r²SCAN, against HSE06's band edges gives the Cr_{P} defect in beryllium diphosphide (BeP2) (C2/c, no. 15) a defect's acceptor level, above the valence-band top of 1.45 eV.

r²SCAN+U gives CaMnGeO4 (Pnma) a bulk modulus of 104 GPa.

r2SCAN meta-GGA gives the (02-21) surface plane of V-Mn-Ga compound V6MnGa (R-3m, no. 166) a surface energy of 2.6 J/m².

HSE06 hybrid DFT gives CsInP2S7 (C2, no. 5) a magnetic moment of 0.0 μB per atom.